First-principles data

Lu3 Ru2 Zn4 (No. 12) by r2SCAN => average Lu-site bond length (first coordination sphere) 3.009 Å